Relaxed structures from a DFT study of interstitial Zn at the Ga core of the 90° Shockley partial in GaSb (F-43m)

They can include metastable forms and reference structures, such as a clean host or a free molecule. Learned potentials proposed many of the starting structures, and made any amorphous part.

The defect in the dipole's cell (Ga288Sb288Zn), relaxed in r2SCAN:
577
Lattice="21.2393 -21.3152 0.0118 23.7565 21.3152 -0.032 0 0 17.3492" pbc="T T T"
Sb 22.105 -18.204 0.011
Sb 16.961 -14.648 0.007
Sb 24.474 -14.639 0.007
Ga 19.467 -13.755 0.012
Ga 26.935 -13.698 0.001
Sb 11.872 -11.123 0.014
Sb 19.435 -11.093 0.011
Sb 26.913 -11.06 0.004
Ga 21.942 -10.205 0.009
Sb 21.979 -7.548 0.013
Sb 29.426 -7.548 0
Ga 16.977 -6.663 0.005
Ga 24.484 -6.651 0.009
Ga 31.918 -6.686 0.017
Ga 9.299 -6.641 0.01
Sb 9.207 -3.969 0.006
Sb 17.104 -3.998 0
Sb 24.602 -3.997 0.014
Sb 31.952 -4.047 0.01
Ga 4.144 -3.11 0.009
Ga 19.659 -3.117 0.009
Ga 27.108 -3.091 -0.001
Sb 20.022 -0.47 0.001
Sb 27.44 -0.45 -0.011
Ga 8.576 0.437 0.032
Ga 1.24 0.457 0.036
Ga 22.535 0.457 -0.006
Sb 30.421 3.039 -0.014
Sb 38.337 3.044 -0.005
Sb 22.854 3.104 0.007
Sb 15.486 3.253 0.011
Ga 33.032 3.852 0.022
Ga 25.385 4.005 0.004
Ga 40.825 4.007 -0.016
Ga 17.995 4.059 0.021
Sb 33.082 6.562 0.003
Sb 18.058 6.688 0.01
Sb 25.499 6.664 0.003
Ga 28.024 7.542 0.005
Ga 35.609 7.49 -0.017
Ga 20.55 7.567 0.004
Sb 13.119 10.193 -0.016
Sb 20.57 10.212 0
Sb 28.059 10.207 -0.002
Ga 15.607 11.054 0.017
Ga 23.06 11.105 -0.007
Ga 30.578 11.083 0.003
Sb 15.583 13.686 0.042
Sb 23.022 13.759 -0.013
Sb 30.551 13.757 -0.013
Ga 18.055 14.58 -0.019
Ga 25.513 14.65 -0.016
Sb 25.409 17.307 -0.023
Ga 20.407 18.177 -0.019
Ga 34.455 -3.282 0.134
Sb 3.775 -0.452 0.076
Ga 15.083 0.683 0.329
Sb 34.928 -0.698 0.576
Ga 12.75 0.605 1.281
Sb 37.571 -0.647 1.892
Sb 13.226 -3.892 1.997
Sb 30.619 -11.077 2.145
Ga 13.17 -6.588 2.093
Ga 38 -3.251 2.146
Sb 31.013 -0.474 2.1
Ga 26.223 0.464 2.147
Ga 42.537 0.47 2.148
Sb 11.795 3.192 2.063
Ga 6.993 4.087 2.113
Sb 36.87 6.547 2.148
Ga 9.395 7.617 2.094
Sb 21.658 17.282 2.147
Ga 24.124 18.191 2.145
Sb 18.377 -18.198 2.174
Ga 20.859 -17.292 2.18
Sb 20.74 -14.64 2.177
Sb 28.17 -14.596 2.156
Ga 15.64 -13.815 2.176
Ga 23.228 -13.747 2.174
Sb 15.642 -11.124 2.17
Sb 23.193 -11.094 2.174
Ga 33.123 -10.271 2.162
Ga 10.616 -10.191 2.185
Ga 18.164 -10.221 2.182
Ga 25.68 -10.189 2.176
Sb 33.113 -7.651 2.164
Sb 10.631 -7.49 2.171
Sb 18.207 -7.547 2.191
Sb 25.711 -7.542 2.176
Ga 20.734 -6.665 2.185
Ga 28.206 -6.657 2.166
Sb 5.453 -3.969 2.189
Sb 20.86 -4.003 2.195
Sb 28.3 -4.006 2.166
Ga 15.86 -3.081 2.155
Ga 23.387 -3.096 2.181
Ga 30.798 -3.133 2.182
Ga 7.964 -3.041 2.217
Sb 16.457 -0.462 2.25
Sb 23.688 -0.445 2.189
Ga 18.948 0.449 2.207
Ga 5.032 0.486 2.226
Sb 34.263 2.978 2.247
Sb 4.566 3.123 2.167
Sb 19.155 3.101 2.183
Sb 26.621 3.106 2.173
Ga 36.913 3.832 2.151
Ga 21.656 4.007 2.179
Ga 29.199 3.963 2.166
Ga 14.297 4.119 2.185
Sb 29.285 6.638 2.17
Sb 14.32 6.741 2.178
Sb 21.764 6.661 2.173
Ga 16.832 7.547 2.179
Ga 31.835 7.482 2.184
Ga 24.267 7.562 2.171
Sb 16.844 10.181 2.18
Sb 24.304 10.221 2.166
Sb 31.862 10.182 2.168
Ga 19.325 11.082 2.17
Ga 26.81 11.114 2.164
Sb 19.289 13.728 2.164
Sb 26.787 13.778 2.158
Ga 21.764 14.63 2.157
Ga 29.295 14.675 2.158
Sb 23.798 20.851 2.159
Ga 35.593 -6.813 2.253
Sb 35.564 -4.19 2.323
Sb 7.634 -0.365 2.36
Ga 33.49 0.408 2.5
Zn 10.776 0.93 3.158
Sb 12.841 -0.543 3.972
Ga 12.052 -3.121 4.248
Sb 41.242 -0.466 4.239
Ga 38.662 0.433 4.176
Sb 22.111 -18.201 4.35
Sb 16.958 -14.663 4.34
Sb 24.464 -14.642 4.347
Ga 19.465 -13.767 4.344
Ga 26.937 -13.746 4.343
Sb 11.875 -11.126 4.349
Sb 19.438 -11.106 4.345
Sb 26.896 -11.105 4.341
Ga 14.386 -10.183 4.33
Ga 21.944 -10.216 4.344
Ga 29.379 -10.237 4.326
Sb 21.985 -7.558 4.346
Sb 29.376 -7.61 4.334
Sb 14.408 -7.485 4.306
Ga 31.878 -6.838 4.332
Ga 24.486 -6.653 4.343
Sb 31.869 -4.226 4.325
Sb 39.212 -4.061 4.343
Sb 24.605 -3.999 4.343
Sb 9.392 -3.831 4.349
Ga 4.117 -3.114 4.347
Ga 27.111 -3.103 4.333
Sb 3.763 -0.453 4.344
Sb 27.374 -0.45 4.333
Ga 29.877 0.425 4.28
Ga 1.245 0.463 4.337
Sb 15.459 3.128 4.325
Sb 38.307 3.078 4.306
Sb 8.15 3.311 4.349
Ga 25.392 4.01 4.339
Ga 40.825 3.991 4.302
Ga 10.604 4.228 4.301
Sb 18.042 6.644 4.343
Sb 25.51 6.673 4.337
Sb 10.639 6.83 4.275
Ga 20.534 7.542 4.341
Ga 35.619 7.486 4.327
Ga 28.036 7.559 4.331
Sb 13.121 10.243 4.344
Sb 20.562 10.192 4.335
Sb 28.082 10.232 4.329
Ga 23.051 11.096 4.335
Ga 30.607 11.127 4.326
Sb 23.015 13.751 4.328
Sb 30.612 13.818 4.32
Ga 18.056 14.609 4.336
Ga 25.504 14.643 4.324
Sb 25.39 17.299 4.317
Ga 20.409 18.198 4.305
Ga 24.576 -17.287 4.352
Ga 16.954 -6.629 4.359
Ga 9.382 -6.548 4.35
Sb 17.051 -3.953 4.376
Ga 19.626 -3.095 4.362
Sb 19.98 -0.447 4.447
Ga 15.302 0.476 4.409
Ga 22.522 0.458 4.39
Sb 22.862 3.106 4.35
Sb 30.423 3.052 4.362
Ga 33.049 3.875 4.429
Ga 17.959 3.999 4.35
Sb 33.082 6.575 4.385
Ga 13.133 7.629 4.35
Ga 15.627 11.039 4.358
Sb 15.61 13.659 4.382
Ga 34.291 -3.303 4.485
Ga 8.755 0.755 4.615
Sb 33.787 -0.707 4.951
Ga 11.244 0.654 5.819
Sb 31.185 -0.665 6.297
Sb 37.689 -0.496 6.417
Ga 42.464 0.448 6.44
Sb 11.815 3.199 6.388
Sb 18.343 -18.211 6.513
Ga 20.836 -17.31 6.517
Sb 20.725 -14.653 6.519
Sb 28.168 -14.572 6.536
Ga 15.692 -13.76 6.51
Ga 23.216 -13.761 6.521
Sb 15.669 -11.087 6.496
Sb 23.18 -11.106 6.518
Sb 30.622 -11.07 6.502
Ga 10.618 -10.194 6.519
Ga 18.187 -10.207 6.512
Ga 25.668 -10.207 6.511
Ga 33.116 -10.235 6.527
Sb 25.694 -7.56 6.514
Sb 33.107 -7.616 6.529
Sb 10.63 -7.494 6.523
Sb 18.229 -7.543 6.51
Ga 20.753 -6.662 6.515
Ga 28.189 -6.696 6.508
Ga 13.168 -6.6 6.505
Sb 28.253 -4.055 6.511
Sb 5.435 -3.997 6.505
Sb 20.882 -4.005 6.515
Sb 13.231 -3.906 6.506
Ga 30.747 -3.263 6.482
Ga 37.954 -3.159 6.491
Ga 7.94 -3.075 6.498
Ga 23.41 -3.099 6.517
Sb 23.748 -0.452 6.535
Ga 4.91 0.48 6.513
Ga 26.258 0.474 6.523
Sb 4.57 3.131 6.512
Sb 19.131 3.091 6.529
Sb 26.614 3.118 6.515
Ga 14.313 4.043 6.502
Ga 21.644 3.994 6.517
Ga 29.171 3.995 6.504
Ga 37.027 3.967 6.516
Sb 36.942 6.64 6.495
Sb 14.328 6.684 6.5
Sb 21.757 6.654 6.512
Sb 29.275 6.662 6.507
Ga 16.829 7.526 6.513
Ga 31.813 7.534 6.521
Ga 9.404 7.62 6.478
Ga 24.264 7.551 6.507
Sb 16.852 10.158 6.518
Sb 24.302 10.211 6.502
Sb 31.853 10.215 6.504
Ga 19.328 11.073 6.503
Ga 26.809 11.098 6.499
Sb 19.297 13.719 6.496
Sb 26.78 13.763 6.491
Ga 21.764 14.648 6.492
Ga 29.287 14.651 6.486
Sb 21.656 17.304 6.483
Ga 24.126 18.209 6.483
Sb 23.792 20.869 6.466
Ga 35.601 -6.805 6.551
Sb 35.565 -4.183 6.593
Ga 15.822 -3.026 6.566
Sb 7.418 -0.425 6.562
Ga 18.698 0.45 6.611
Sb 34.506 3.046 6.589
Ga 6.991 4.118 6.561
Sb 16.091 -0.364 6.774
Ga 35.234 0.464 6.797
Sb 11.038 -0.445 8.265
Sb 39.2 -4.075 8.648
Ga 11.714 -3.055 8.562
Sb 27.551 -0.453 8.623
Sb 41.347 -0.469 8.647
Ga 30.144 0.44 8.606
Ga 38.819 0.381 8.64
Sb 30.47 3.087 8.644
Ga 10.671 4.11 8.601
Sb 10.642 6.734 8.624
Sb 25.414 17.317 8.649
Sb 22.103 -18.207 8.687
Ga 24.568 -17.3 8.695
Sb 16.959 -14.654 8.686
Sb 24.473 -14.644 8.688
Ga 19.465 -13.758 8.691
Ga 26.93 -13.695 8.696
Sb 11.878 -11.114 8.693
Sb 19.437 -11.093 8.688
Sb 26.907 -11.06 8.686
Ga 14.401 -10.217 8.672
Ga 21.944 -10.204 8.688
Ga 29.396 -10.186 8.671
Sb 29.418 -7.551 8.682
Sb 14.448 -7.538 8.651
Sb 21.984 -7.545 8.691
Ga 16.983 -6.658 8.683
Ga 31.913 -6.703 8.697
Ga 9.299 -6.644 8.69
Ga 24.493 -6.648 8.689
Sb 31.953 -4.064 8.688
Sb 9.209 -3.972 8.696
Sb 17.111 -3.995 8.684
Sb 24.617 -3.99 8.692
Ga 4.151 -3.1 8.687
Ga 19.665 -3.112 8.69
Ga 27.133 -3.093 8.689
Sb 20.031 -0.466 8.701
Sb 3.823 -0.438 8.732
Ga 1.263 0.455 8.683
Ga 22.552 0.455 8.693
Sb 38.327 3.035 8.673
Sb 8.251 3.141 8.67
Sb 22.858 3.104 8.689
Sb 15.518 3.241 8.7
Ga 33.072 3.912 8.706
Ga 25.387 4.005 8.688
Ga 40.817 3.997 8.664
Ga 18 4.066 8.691
Sb 33.09 6.602 8.673
Sb 18.068 6.694 8.688
Sb 25.5 6.664 8.681
Ga 28.026 7.539 8.683
Ga 35.625 7.503 8.666
Ga 13.125 7.585 8.668
Ga 20.553 7.576 8.679
Sb 13.118 10.207 8.671
Sb 20.574 10.22 8.677
Sb 28.06 10.205 8.674
Ga 15.62 11.029 8.681
Ga 23.063 11.115 8.668
Ga 30.578 11.085 8.68
Sb 15.601 13.65 8.694
Sb 23.025 13.769 8.661
Sb 30.551 13.758 8.666
Ga 18.052 14.599 8.655
Ga 25.518 14.659 8.659
Ga 20.401 18.189 8.653
Ga 34.454 -3.282 8.799
Ga 8.579 0.474 8.752
Ga 14.949 0.684 9.029
Sb 34.904 -0.691 9.147
Ga 12.667 0.674 10.028
Sb 13.232 -3.876 10.689
Sb 37.503 -0.644 10.713
Sb 11.871 3.156 10.722
Sb 28.176 -14.605 10.838
Sb 30.617 -11.082 10.831
Ga 13.169 -6.57 10.774
Ga 37.977 -3.249 10.833
Ga 15.858 -3.052 10.825
Ga 26.339 0.45 10.834
Ga 42.541 0.463 10.803
Sb 4.58 3.106 10.846
Sb 26.641 3.103 10.845
Ga 36.918 3.828 10.835
Ga 7.006 4.075 10.813
Ga 14.278 4.163 10.825
Sb 36.876 6.545 10.83
Sb 29.295 6.629 10.842
Sb 21.762 6.661 10.847
Ga 9.402 7.609 10.788
Ga 24.264 7.562 10.847
Sb 24.303 10.221 10.84
Sb 31.863 10.189 10.845
Ga 19.33 11.1 10.843
Ga 26.809 11.112 10.839
Sb 19.289 13.744 10.836
Sb 26.785 13.776 10.832
Ga 21.764 14.641 10.83
Ga 29.292 14.674 10.838
Sb 21.656 17.29 10.818
Ga 24.123 18.195 10.814
Sb 23.809 20.856 10.806
Sb 18.37 -18.204 10.853
Ga 20.852 -17.296 10.857
Sb 20.74 -14.642 10.854
Ga 15.642 -13.814 10.857
Ga 23.228 -13.747 10.854
Sb 15.646 -11.123 10.85
Sb 23.196 -11.093 10.853
Ga 33.111 -10.256 10.851
Ga 10.618 -10.183 10.865
Ga 18.167 -10.217 10.859
Ga 25.682 -10.183 10.859
Sb 33.101 -7.635 10.86
Sb 10.632 -7.481 10.853
Sb 18.213 -7.542 10.868
Sb 25.72 -7.535 10.857
Ga 35.603 -6.87 10.889
Ga 20.741 -6.658 10.862
Ga 28.216 -6.647 10.854
Sb 35.578 -4.273 10.946
Sb 5.452 -3.973 10.865
Sb 20.875 -3.995 10.873
Sb 28.322 -3.997 10.859
Ga 23.407 -3.089 10.863
Ga 30.829 -3.136 10.872
Ga 7.956 -3.029 10.904
Sb 31.089 -0.483 10.877
Sb 16.413 -0.435 10.921
Sb 23.765 -0.443 10.86
Ga 18.904 0.449 10.886
Ga 5.077 0.466 10.914
Sb 34.268 3.001 10.905
Sb 19.148 3.103 10.859
Ga 29.218 3.949 10.857
Ga 21.647 4.006 10.856
Sb 14.349 6.769 10.854
Ga 31.84 7.49 10.867
Ga 16.848 7.571 10.856
Sb 16.855 10.199 10.861
Sb 7.668 -0.361 11.076
Ga 33.548 0.423 11.083
Sb 12.669 -0.393 12.548
Ga 12.067 -2.988 12.903
Sb 41.319 -0.459 12.943
Ga 38.745 0.397 12.885
Ga 10.654 4.128 12.912
Sb 10.65 6.751 12.936
Sb 22.112 -18.201 13.022
Ga 24.58 -17.29 13.022
Sb 16.959 -14.669 13.018
Sb 24.474 -14.641 13.02
Ga 19.464 -13.766 13.02
Ga 26.948 -13.736 13.018
Sb 11.876 -11.125 13.026
Sb 19.441 -11.104 13.02
Sb 26.914 -11.089 13.02
Ga 14.384 -10.176 13.005
Ga 21.947 -10.21 13.02
Ga 29.397 -10.206 13.008
Sb 21.993 -7.552 13.022
Sb 29.414 -7.569 13.02
Sb 14.407 -7.478 12.981
Ga 31.904 -6.718 13.025
Ga 16.952 -6.62 13.031
Ga 24.496 -6.642 13.024
Ga 9.381 -6.517 13.028
Sb 39.213 -4.053 13.023
Sb 24.629 -3.99 13.024
Sb 17.046 -3.946 13.043
Sb 9.408 -3.802 13.027
Ga 4.109 -3.12 13.02
Ga 19.621 -3.09 13.033
Ga 27.141 -3.087 13.035
Sb 34.925 -0.697 12.991
Sb 3.756 -0.459 13.011
Sb 27.485 -0.447 13.037
Ga 1.246 0.462 12.997
Ga 22.537 0.455 13.043
Sb 30.438 3.044 13.05
Sb 38.301 3.046 12.992
Sb 15.432 3.104 12.963
Sb 22.861 3.105 13.021
Sb 8.193 3.235 13.004
Ga 17.922 3.99 13.018
Ga 25.397 4.002 13.015
Ga 40.806 3.983 12.981
Sb 18.035 6.64 13.02
Sb 25.512 6.667 13.008
Ga 20.525 7.539 13.013
Ga 35.621 7.484 13.007
Ga 13.122 7.621 13.016
Ga 28.04 7.553 13.004
Sb 13.118 10.239 13.02
Sb 20.557 10.19 13.006
Sb 28.084 10.228 13
Ga 15.622 11.049 13.037
Ga 23.046 11.094 13.008
Ga 30.608 11.13 13.005
Sb 23.009 13.748 13
Sb 30.616 13.822 12.997
Ga 18.053 14.619 13.011
Ga 25.498 14.639 12.997
Sb 25.383 17.295 12.988
Ga 20.415 18.204 12.982
Sb 31.925 -4.09 13.058
Ga 34.395 -3.254 13.081
Sb 19.988 -0.444 13.101
Ga 15.149 0.437 13.059
Ga 33.044 3.87 13.102
Sb 33.088 6.573 13.06
Sb 15.603 13.669 13.059
Ga 30.038 0.385 13.158
Ga 8.783 0.67 13.347
Ga 11.067 0.661 14.347
Sb 37.702 -0.483 15.132
Ga 42.532 0.452 15.12
Sb 11.809 3.14 15.053
Ga 14.286 4.024 15.132
Ga 9.418 7.588 15.125
Sb 23.831 20.867 15.149
Sb 18.349 -18.212 15.187
Ga 20.838 -17.305 15.189
Sb 20.732 -14.648 15.192
Sb 28.177 -14.596 15.2
Ga 15.677 -13.773 15.181
Ga 23.222 -13.751 15.189
Sb 15.662 -11.096 15.168
Sb 23.191 -11.095 15.19
Sb 30.632 -11.09 15.17
Ga 10.617 -10.188 15.193
Ga 18.181 -10.21 15.185
Ga 25.679 -10.187 15.182
Ga 33.115 -10.223 15.195
Sb 33.113 -7.598 15.201
Sb 10.629 -7.487 15.192
Sb 18.224 -7.545 15.181
Sb 25.718 -7.537 15.191
Ga 35.601 -6.769 15.233
Ga 20.748 -6.663 15.186
Ga 13.161 -6.572 15.168
Ga 28.215 -6.646 15.185
Sb 5.423 -4.013 15.176
Sb 20.878 -4.005 15.183
Sb 28.325 -4.003 15.2
Sb 13.212 -3.875 15.157
Ga 7.914 -3.064 15.168
Ga 23.406 -3.099 15.187
Ga 37.98 -3.134 15.18
Ga 15.806 -3.031 15.235
Ga 30.792 -3.03 15.2
Sb 23.744 -0.452 15.192
Sb 31.48 -0.494 15.192
Ga 4.849 0.462 15.212
Ga 26.255 0.466 15.178
Sb 4.572 3.121 15.178
Sb 19.111 3.09 15.195
Sb 26.62 3.113 15.188
Ga 36.991 3.925 15.185
Ga 21.632 3.99 15.187
Ga 29.18 3.997 15.188
Ga 7.006 4.088 15.183
Sb 21.752 6.649 15.182
Sb 36.929 6.609 15.173
Sb 14.326 6.667 15.163
Sb 29.276 6.662 15.183
Ga 16.818 7.532 15.185
Ga 24.261 7.544 15.178
Ga 31.817 7.522 15.2
Sb 16.842 10.169 15.202
Sb 24.297 10.203 15.173
Sb 31.855 10.209 15.181
Ga 19.324 11.068 15.175
Ga 26.804 11.089 15.17
Sb 19.294 13.711 15.166
Sb 26.771 13.752 15.163
Ga 21.762 14.641 15.168
Ga 29.275 14.641 15.158
Sb 21.657 17.296 15.157
Ga 24.126 18.202 15.159
Sb 35.578 -4.147 15.257
Sb 7.326 -0.445 15.25
Ga 18.691 0.45 15.261
Sb 34.466 2.986 15.255
Sb 16.086 -0.371 15.389
Ga 35.077 0.354 15.404
Sb 11.056 -0.427 16.865
Ga 11.705 -3.03 17.226
Ga 29.992 0.384 17.166
Ga 38.931 0.424 17.247
Ga 10.618 4.085 17.208
Ga 14.393 -10.22 17.34
Ga 29.402 -10.186 17.33
Sb 14.441 -7.537 17.31
Sb 39.211 -4.1 17.319
Sb 41.413 -0.473 17.319
Sb 8.215 3.109 17.328
Sb 10.64 6.714 17.296
Ga 13.123 7.567 17.324
Ga 24.57 -17.292 17.351
